DFT results

the reaction CF3CHO* → CF3CO* + H* on Ir(111) precovered with 3.9 N per nm², 1.03 nm² cell by optB88-vdW//rev-vdW-DF2 (remark: the same calculation in rev-vdW-DF2 missed its lab check on clean surfaces' barriers; the clean surface's value is doubtful) => change in transition-state energy from the clean surface, with both energies relative to the gas 0.35 eV
Ru(chd)(CO)<sub>3</sub>* → Ru(cyclo[CH<sub>2</sub>CHCHCHCHCH])(CO)<sub>3</sub>* + H* (chd = 1,3-cyclohexadiene) on Ru(10-15) with a preadsorbed CO layer of 5.9 per nm², 1.69 nm² cell, chd: 1,3-cyclohexadiene by r2SCAN+rVV10//rev-vdW-DF2 (remark: the same calculation in rev-vdW-DF2 missed its lab check on clean surfaces' barriers; the barrier may be far too high, as the path may not begin at the reactant's lowest pose; the clean surface was searched harder than the layer; it binds differently on the clean surface; the clean surface's cell may differ in width) => change in transition-state energy from the clean surface, with both energies relative to the gas 1.11 eV